DFT results

## OH/H-terminated Si(100)-(2×1) (one of each per dimer, all OH on the same side of the dimer row), reaction O-H* + ZrCl4 → O-ZrCl3* + HCl (first ligand exchange), simulation cell of area 1.18 nm²
HSE06-D3(BJ)//r2SCAN+rVV10 results
remark: its k-points omit Γ, so the gap may be too wide
calculated pre-reaction bandgap of the thin slab with surface states included: 1.99 eV
E_HOMO − E_vac of the slab before the reaction step: -5.25 eV
lowest unoccupied energy level of the starting slab with respect to vacuum: -3.26 eV
calculated HOMO–LUMO gap of the thin slab at the TS (including surface states): 1.99 eV
calculated E_gap (thin slab, incl. surface states, after reaction, any gas product removed): 1.99 eV
highest occupied level of the slab relative to the vacuum level after the reaction and removal of any gaseous product: -6.27 eV

## α-cristobalite SiO2(101) with 4.9 single silanols per nm², reaction O-H* + SiH3(NSi2H6) → O-SiH2(NSi2H6)* + H2 (first ligand exchange), 1.63 nm² cell
HSE06-D3(BJ)//r2SCAN+rVV10 results
calculated pre-reaction bandgap of the thin slab with surface states included: 7.75 eV
E_HOMO − E_vac of the slab before the reaction step: -9.19 eV
lowest unoccupied energy level of the starting slab with respect to vacuum: -1.44 eV
calculated HOMO–LUMO gap of the thin slab at the TS (including surface states): 5.81 eV
calculated E_gap (thin slab, incl. surface states, after reaction, any gas product removed): 6.35 eV
highest occupied level of the slab relative to the vacuum level after the reaction and removal of any gaseous product: -7.63 eV

## amorphous Si3N4 with 4.3 F and 4.3 NH per nm², etch step (*N)SiF3 + H(g) → *N• + SiHF3(g) (H• breaking the last Si-N back bond, from the Si side; once the site has reacted with 2 HF), at a site with one Si that starts bonded to F at 1.57, F at 1.58, F at 1.58 and N at 1.67 Å, whose 1.67 Å bond breaks, 1.16 nm² cell
HSE06-D3(BJ)//r2SCAN+rVV10 results
remark: its edge-sharing tetrahedra may be unusually reactive; one patch of a glass that a learned potential made; one site of one small amorphous model; the surface is metastable, as it has a lower form
calculated gap between the highest occupied and lowest unoccupied levels of the thin slab, surface states included, after the step and loss of any gaseous product: 1.96 eV
highest occupied energy level of the slab relative to vacuum after the reaction step and removal of any gaseous product: -6.65 eV
vacuum-referenced energy of the slab's lowest unoccupied state after reaction and desorption of any volatile product: -4.68 eV